## tetragonal Ti3In (P4/mmm)
PET-MAD-S 1.6 (machine-learned potential) results
remark: doubtful: it relaxed to a cell whose proportions differ from the given one's by over 8%
ΔHf: -0.14 eV atom⁻¹

## tetragonal Y4Cu2LiAgC2 (I4/mmm)
HSE06 hybrid DFT results
ΔHf: -0.14 eV atom⁻¹

## rhombohedral K2MgGeCl6 (R-3)
HSE06 hybrid DFT results
ΔHf: -1.67 eV atom⁻¹

## tetragonal LiGdPtGe2 (I-4m2)
SevenNet-l3i5 (machine-learned potential) results
ΔHf: -0.82 eV atom⁻¹

## rhombohedral K2TlAsBr6 (R3)
DFT (PBEsol) results
ΔHf: -1.16 eV atom⁻¹

## Cu2In2Sn (P-3m1)
PET-MAD-S 1.6 (machine-learned potential) results
ΔHf: 0.06 eV atom⁻¹

## monoclinic Ca2HfNbN4 (P2/m)
HSE06 hybrid DFT results
ΔHf: -1.41 eV atom⁻¹

## tetragonal Mg4RhAu (P4/mmm)
SevenNet-l3i5 (machine-learned potential) results
remark: doubtful: it relaxed to a cell whose proportions differ from the given one's by over 8%
ΔHf: -0.43 eV atom⁻¹